First-principles data

Crystal, Space group, Case, Method, Remark, Formation energy [eV per atom], experiment
Ga2AlInAs2Sb2, Pm, 1 + 1 superlattice, PBEsol, -, -0.19, -
Ag1 Sn1, "R-3m, #166", -, PBEsol, -, 0.02, -
AlGaCO, P3m1, 3 + 3 superlattice, MACE-MPA-0 (machine-learned potential), -, -0.89, -
MnP-type PdGe, Pnma, -, PBE, -, -0.46, -
rock-salt AlP, Fm-3m, -, PBE, -, -0.34, "AlP (F-43m): formation enthalpy = -166.5 kJ/mol (single crystal, 298 K)"
ordered Cd₀.₂₅Mg₀.₇₅S, "Cm, #8", -, WC, -, -1.25, -
Cu2ZnSnSe2S2, P-4, 2 + 2 superlattice, PW91, -, -0.43, -
Br3 Cl3 Cs2 Pb2, "R-3m, #166", periodic 1/1 multilayer, PBE+D3(BJ), doubtful: it includes the strain energy of another functional's geometry, -1.57, -
Cu1 Ir1 Mo1 Ni1, "Pmmm, #47", -, PET-OMat-S (machine-learned potential), -, 0.08, -
Se4 Sn1 Zr1, "Cmmm, #65", -, PBE, doubtful: it includes the strain energy of another functional's geometry, -0.66, -
Ge1 Pd1 Pt1 Si1, "P2₁, #4", periodic 2/2 multilayer, PW91, -, -0.49, -
WHfO4, Cmmm, -, PBEsol, doubtful: it includes the strain energy of another functional's geometry, -2.59, -
Co3 Ni1, "Imm2, #44", -, SevenNet-l3i5 (machine-learned potential), -, -0.03, -
Re1 W3, "P4₂/mmc, #131", -, optB86b-vdW, doubtful: it includes the strain energy of another functional's geometry, 0.13, -
Ge2 Pd2 Sr1, "I4/mmm, #139", -, PBEsol, doubtful: it includes the strain energy of another functional's geometry, -0.75, -
NiC (nickel monocarbide), "Cmcm, #63", -, rSCAN, doubtful: it includes the strain energy of another functional's geometry, 0.60, -
RuPtNi2Si2Ge2, Pm, 1 + 1 superlattice, PBEsol, -, -0.49, -
Cd1 S1 Se1 Zn1, "R3m, #160", -, SevenNet-l3i5+D3(BJ) (machine-learned potential), -, -0.64, -
Al2 N1 P1, "P3m1, #156", -, LDA, doubtful: it includes the strain energy of another functional's geometry, -0.89, -
Hf1 S8 Si1 Ti2, "Pmmm, #47", periodic 1/1 multilayer, LAK, doubtful: it includes the strain energy of another functional's geometry, -1.16, -
Ga1 In1 Se1 Te1, -, nanosheet, PBE+D3(BJ), -, -0.32, -
Al1 C1 Nb1 W1, "P6₃mc, #186", -, r²SCAN, -, -0.33, -
Co2Ni2SiGe3, P1, 2 + 2 superlattice, PET-OMat-S (machine-learned potential), -, -0.32, -
As2 Ba1, "P6/mmm, #191", -, PBE, -, -0.77, -
Cl2 Cs1 I1 Sn1, "P4/mmm, #123", -, RPBE, doubtful: it includes the strain energy of another functional's geometry, -1.52, -
Ag1 Au1 Cs2 O2, "Amm2, #38", periodic 2/2 multilayer, PBEsol, -, -0.82, -
B1 C1 Hf2 N1 Zr1, "Pm, #6", periodic 1/1 multilayer, PET-OMat-S (machine-learned potential), -, -1.15, -
Li2Mg2BiAs, P4mm, 1 + 1 superlattice, LDA, doubtful: it includes the strain energy of another functional's geometry, -0.54, -
Al1 Ga1 In4 N6, "Pc, #7", periodic 2/2 multilayer, PET-OMAD-S+D3(BJ) (machine-learned potential), -, -0.33, -
Al1 Ir1 Y1, "Imma, #74", -, rev-vdW-DF2, doubtful: it includes the strain energy of another functional's geometry, -0.88, -
Ag4 Co1 Cu1 Sn2, "Pm, #6", periodic 1/1 multilayer, PET-OMat-S (machine-learned potential), -, 0.11, -
In2IBr, C2/m, 2 + 2 superlattice, PET-OMat-S+D3(BJ) (machine-learned potential), -, -0.78, -